[r²SCAN] Rh2ZnIn (#123): density = 10.80 g/cm³, mean distance to the nearest neighbour = 2.654 Å, lattice constant a = 3.105 Å, lattice constant c = 6.155 Å, mean distance from the In site to its 8 nearest neighbours = 2.739 Å
[GGA-PBEsol] Sb3AlNAs3 (Cm): lattice constant a = 15.29 Å, lattice constant b = 3.867 Å, lattice constant c = 6.479 Å, density = 5.473 g/cm³, mean distance to the nearest neighbour = 2.350 Å, β of the conventional cell = 91.18 °
[r²SCAN] CaMg3C8 (#71) (remark: doubtful: the cell and its end members may not have kept one structure): energy of mixing from MgC2 and CaC2 in the P42/mnm structure = 31.91 meV/atom
[GGA-PBEsol] Mg2La2Ag2SiGe3 (C2): formation energy = -0.55 eV per atom
[r²SCAN] KLiBe2Sb2 (#164): formation energy = -0.32 eV per atom
[rVV10] AlBN2 (#6), +2% uniaxial strain along [100]: energy relative to the unstrained cell = 2.604 meV/atom, uniaxial stress, positive in tension = 4.162 GPa
[HSE] Fr2AgAsCl6 (Fm-3m), +1.2% biaxial strain in the (001) plane: calculated band gap = 2.12 eV
[GFN1-xTB (tight binding)] B2NP (#115), at 2 GPa (remark: without LO-TO splitting): highest zone-center phonon frequency = 916 cm⁻¹
[GGA-PBEsol] ilmenite-type manganese metastannate (remark: not the ground state): net magnetic moment = 1.00 μB per atom
[MS0] Fr2PIBr4 (I4mm): formation energy = -1.13 eV per atom
[r2SCAN+D3(BJ)] Cs2GeF2Cl4 (#139): mean electronic relative permittivity = 2.510, long-wavelength refractive index (mean over directions) = 1.584, birefringence (extraordinary less ordinary index) = -0.059
[HSEsol+SOC] zirconium ditelluride (#166), +2.4% uniaxial strain along [11-20]: density of states within about 0.2 eV of the Fermi level = 0.168 states/eV per atom, mean Fermi velocity = 4.672 10⁵ m/s
[OFR2] Ta2V3W (#166): formation energy = -0.16 eV per atom
[LDA (VWN)] Al4Si (#87): density of states within about 0.2 eV of the Fermi level = 0.394 states/eV per atom
[HSE] Zn2LaAs2 (#164): volume = 22.2 Å³ per atom
[r²SCAN] TiNbZn2 (#123), +2% uniaxial strain along [100], other dimensions held: lowest optical phonon at the zone centre (negative if imaginary) = 144.7 cm⁻¹